WO3 (tungsten(VI) oxide) (space group P63/mcm), phosphorus-on-oxygen substitution (next to 1 W), 1 in 18 by rVV10 → total magnetic moment per cell 1 μB, max. atomic spin moment ms 0.318 μB
Al2 V5 (space group C2/m), (001) face, 19.9 Å film by r2SCAN meta-GGA → workfunction 3.59 eV
V3Mn2Al2 (space group R-3m) by GGA-PBEsol → D(E) averaged from about 0.2 eV below to about 0.2 eV above EF 0.698 states/eV per atom, spin polarization P close to the Fermi level -36.99 %, Voigt–Reuss–Hill shear modulus 101.2 GPa, aggregate Young's modulus Y (VRH) 258.2 GPa, elastic stiffness coefficient c11 347.0 GPa, elastic stiffness coefficient c12 130.0 GPa
Al1 Ga3 P2 Sb2 (space group P3m1), (11-20) face, 10.2 Å film by rMS-RPBEl (remark: doubtful: it includes the strain energy of another functional's geometry) → specific surface energy 0.32 J/m2
H1 N1 Sr1 (space group I4mm), (110) face, 7.9 Å film by HSE06 hybrid DFT (remark: doubtful: the cell's symmetry or starting geometry may have kept it from a lower structure) → calculated band-gap energy 1.62 eV
Ca2RhPdSn4 (space group Amm2), neutral Ca-on-Rh antisite, 32-atom cell, from the pure elements by optB88-vdW (remark: doubtful: it includes the strain energy of another functional's geometry) → defect formation enthalpy ΔHf 1.45 eV
Bi3 Ca5 O1 (space group Fmmm), germanium-on-bismuth substitution (9-fold site), 1 in 12 by GGA-PBEsol → D(E) averaged from about 0.4 eV below to about 0.4 eV above EF 0.183 states/eV per atom
Ce1 Pd1 Sb1 (space group P63/mmc) by GGA-PBEsol → average volume per atom 23.3 Å³/atom
LaYS3 (lanthanum yttrium sulfide) (space group P21/m), (001) face, 15.6 Å film by r2SCAN+SOC → electron affinity 4.48 eV
Ti2NbCo4Ge4 (space group Immm) by MACE-MPA-0 (machine-learned potential) → average volume per atom 13.9 Å³/atom
Y3Co2Ni (space group P4/mmm), (110) surface, 7.0 Å film by r2SCAN meta-GGA → mean distance to the closest neighbouring atom 2.846 Å, vertical distance between the film's topmost and bottommost nuclei 4.822 Å, minimum distance between any two atoms 2.732 Å
Se1 Te1 (space group P212121), (010) face, 9.9 Å film by HSE06 hybrid DFT (remark: doubtful: it includes the strain energy of another functional's geometry) → specific surface energy 0.11 J/m2